Calculated properties

| Compound | Space group | measured | Theory | Remark | Result |
|---|---|---|---|---|---|
| CrTeI | R3m | - | r²SCAN+rVV10 | - | volume 29.6 Å^3/atom |
| ZnSc2CrO6 | Pmc21 | - | r²SCAN+U | - | density 4.58 g cm⁻³; energy above the lowest-energy combination of other phases 81 meV/atom |
| vanadium(III) oxyfluoride (VOF) | P2/m | VOF (rutile, P42/mnm): density = 4.41 g/cm³ (X-ray density, X-ray cell) | r²SCAN+U | - | density 4.40 g cm⁻³; energy above the lowest-energy combination of other phases 64 meV/atom |
| PtVO<sub>2</sub> | Cmc2<sub>1</sub> | - | r²SCAN+U | the magnetic order is undecided | largest atom-resolved magnetic moment 1.14 Bohr magnetons; magnetisation μ<sub>0M</sub> 0.27 T; unsigned degree of spin polarisation at E<sub>F</sub> 35 %; energy advantage of parallel spin alignment over the best alternative arrangement 0.0 meV per magnetic atom |